With DFT (r2SCAN), we obtain for MoSi2-type Au2Al [I4/mmm] (no spin) an E_form of -0.3 eV per atom. Experimentally, Au2Al (phase not stated) has a formation enthalpy of -25 kcal/mol (298 K).
Calculations on Fe14CoAl [Cmmm] with DFT (r2SCAN) yield an E_form of -0.1 eV per atom.
With DFT (r2SCAN), we obtain for Co9GaB8C [Cmcm] (spin-paired calculation) an E_form of 0.0 eV per atom.
Calculations on Fe3Ni6Zn [P2_1/m] with DFT (r2SCAN) yield an E_form of -0.1 eV per atom.
Calculations on Pt6AlSn [P4/mmm] with DFT (r2SCAN) yield an E_form of -0.6 eV per atom.
Calculations on CdInPS [R3m] with r2SCAN+rVV10 yield an E_form of -0.6 eV per atom.
With DFT (r2SCAN), we obtain for Sc36Ru24Zn12C [Fmmm] (spin-paired calculation) an E_form of -0.6 eV per atom.
With vdW-DF-cx, we obtain for 1T-HfSe2 [P-3m1] an E_form of -1.3 eV per atom.
With DFT (r2SCAN), we obtain for Na3LaTa4O12F2 [R-3m] an E_form of -3.2 eV per atom.
Calculations on AgMg2GaS4 [Pmn2_1] with DFT (r2SCAN) yield an E_form of -1.1 eV per atom.
With r2SCAN+rVV10, we obtain for CdAs2 [Pna2_1] an E_form of -0.1 eV per atom. In the lab, CdAs2 (tetragonal, I4122) shows a formation enthalpy of -17.5 kJ/mol (298 K).
With r2SCANh, we obtain for MgBe2Te3 [Cmc2_1] an E_form of -0.7 eV per atom.
Calculations on Ba3Al2Sn2 [Immm] with DFT (r2SCAN) yield an E_form of -0.6 eV per atom.
Calculations on Sr3Zr2O7 [Fmm2] with hybrid DFT (HSE06) yield an E_form of -3.3 eV per atom.
With DFT (r2SCAN), we obtain for Ga7Sn8MoF40 [P-1] an E_form of -2.7 eV per atom.
Calculations on Th2SiI2 [P-3m1] with vdW-DF3-opt2 yield an E_form of -1.0 eV per atom.
With r2SCANh, we obtain for ordered GeTe0.5Se0.5 [R-3m] an E_form of 0.0 eV per atom.
Calculations on carlfriesite (CaTe3O8) with hybrid DFT (HSE06) yield an E_form of -1.4 eV per atom.
Calculations on Zr5Sn3O [P6_3/mcm] with DFT (PBEsol) yield an E_form of -1.1 eV per atom.
Calculations on Na6Mo10O33 [P-1] with r2SCAN0 yield an E_form of -2.1 eV per atom.
With DFT (r2SCAN), we obtain for ZrIrGe [Pnma] an E_form of -1.0 eV per atom.
Calculations on Ga3AlP4 [I-42m] with DFT (r2SCAN) yield an E_form of -0.6 eV per atom.
Calculations on YScSi2O7 [C2] with DFT (r2SCAN) yield an E_form of -3.5 eV per atom.
Calculations on double perovskite La2MgSnO6 with DFT (r2SCAN) yield an E_form of -3.1 eV per atom.
With DFT (r2SCAN), we obtain for Zr2CdN [Cmcm] an E_form of -1.1 eV per atom.
With DFT (r2SCAN), we obtain for HfTi5C6 [C2/m] an E_form of -1.0 eV per atom.
Calculations on denningite-type MnTe2O5 with r2SCAN+U yield an E_form of -1.4 eV per atom.
Calculations on Mg2CdZn2Se5 [Imm2] with DFT (r2SCAN) yield an E_form of -1.1 eV per atom.
Calculations on MgZn2Te2S [Imm2] with r2SCAN+rVV10 yield an E_form of -0.8 eV per atom.
Calculations on CuPt-ordered Ga0.5Al0.5As [R3m] with r2SCAN+rVV10 yield an E_form of -0.5 eV per atom.
Calculations on Mn2Ge [P6_3/mmc] with DFT (r2SCAN) yield an E_form of -0.2 eV per atom.
Calculations on Gd2Al3 [Fdd2] with DFT (r2SCAN) yield an E_form of -0.5 eV per atom.